Simulation summary

Compound & Symmetry & System & Functional & Result \\
\hline
rhombohedral graphite (carbon) & - & point defect S_{C}, on 1 of 50 sublattice sites & r2SCAN+rVV10 & lattice parameter along the a axis 2.467 angstrom; cell parameter along the c axis 10.27 angstrom; mean dopant-site bond length (CN = 3) 1.717 angstrom \\
Al3 N2 P1 & Cm, monoclinic & - & DFT (r2SCAN) & lattice parameter along the a axis 12.45 angstrom; lattice parameter b 3.341 angstrom; cell parameter along the c axis 7.974 angstrom \\